Calculated properties

transfer of one H atom from adsorbed cyclo[CCHCHCHCH] to the surface, giving cyclo[CCCHCHCH]*, on the aluminum-terminated (110) facet of Al<sub>3</sub>Ti was studied in RPBE//rev-vdW-DF2 (remark: not checked against measurements), where its Δ<sub>r</sub>E for separately adsorbed species equals 0.19 eV.
Within RPBE//rev-vdW-DF2, SiBr<sub>3</sub>(a) → SiBr<sub>2</sub>(a) + Br(a) on the Si-terminated (112) face of the tetragonal polymorph of WSi<sub>2</sub> (remark: not checked against measurements) is found to have a Δ<sub>r</sub>E for separately adsorbed species of -0.31 eV.
The reaction GaCl3 → GaCl2* + Cl* at a full inhibitor layer of butanethiol (bound by BuSH → C4H9S* + ½ H2; 5.9 per nm²) on clean (110) surface of molybdenum (1.54 nm² supercell) was studied in r²SCAN+rVV10 (remark: not checked against measurements; other bonds change too; the inhibitors move aside, over an unknown barrier), where its reaction energy to the adsorbed products, relative to the separated reactants equals -1.07 eV.
Within rev-vdW-DF2//r²SCAN+rVV10, the reaction O-[C8H11O2Si]* + HfCp(NMe2)3 → O-Hf(C5H5)(NMe2)2* + [C8H11O2Si]NMe2 (HfCp(NMe2)3 = (cyclopentadienyl)tris(dimethylamido)hafnium) at a full inhibitor layer of trimethoxy(phenyl)silane (bound by SiPh(OMe)3 + H* → SiC8H11O2* + CH4O; 2.1 per nm²), less one molecule per cell, on amorphous SiO<sub>2</sub> surface with an OH density of 4.1 nm⁻² (1.45 nm² supercell) (remark: not checked against measurements; one patch of a glass that a learned potential made; the reference layer relaxed to a lower form; the slab has a lower form) is found to have a reaction energy to the adsorbed products, relative to the separated reactants of 0.12 eV and a reaction energy to the fully separated products, referenced to the separated reactants of 0.03 eV.